Computed values

BiUSe4 (C2/m) by r2SCAN+rVV10 → calculated single-layer band gap 1.07 eV, calculated smallest direct gap of the isolated layer 1.13 eV, calculated monolayer bandgap with SOC 0.88 eV
monoclinic TiTeSe₄ (C2/m, No. 12) by HSE06 → calculated single-layer band gap 0.70 eV
KOsOCl4 (C2/m) by HSE06 → calculated single-layer band gap 1.63 eV
C2H8CaO6P2 (C2/c) by HSE06 → calculated single-layer band gap 6.71 eV
TiSnS2 (P3m1) by r2SCAN+rVV10 → calculated single-layer band gap 0.00 eV
NiCo2O6 (C2/m) by HSE06 → calculated single-layer band gap 2.62 eV
CdI2 (P-3m1) by HSE06 → calculated single-layer band gap 3.44 eV
RbPCl4 (C2/m) by HSE06 → calculated single-layer band gap 4.49 eV
monoclinic NaBr·2H₂O (P2₁/c, No. 14) by HSE06 → calculated single-layer band gap 5.10 eV
monoclinic germanium arsenide (C2/m, No. 12) by HSE06 → calculated single-layer band gap 2.18 eV
orthorhombic tin monoxide (Pbcm, No. 57) by r2SCAN+rVV10 → calculated single-layer band gap 2.42 eV, calculated monolayer bandgap with SOC 2.41 eV
monoclinic KPuBr₄ (C2/m, No. 12) by HSE06 → calculated single-layer band gap 3.10 eV